{"compound": "Ba10As5ClBr4", "space_group": "R-3m", "method": "AM05", "remark": "doubtful: it includes the strain energy of another functional's geometry", "formation energy [eV per atom]": -1.79}
{"compound": "trigonal Pd3AgCoIn", "space_group": "P3m1, No. 156", "method": "PBEsol", "formation energy [eV per atom]": -0.11}
{"compound": "SnWTe4", "space_group": "P-6m2", "method": "optB88-vdW", "remark": "doubtful: it includes the strain energy of another functional's geometry", "formation energy [eV per atom]": 0.04}
{"compound": "orthorhombic MnHfO2Br2", "space_group": "Cmm2, No. 35", "method": "vdW-DF-cx", "formation energy [eV per atom]": -2.23}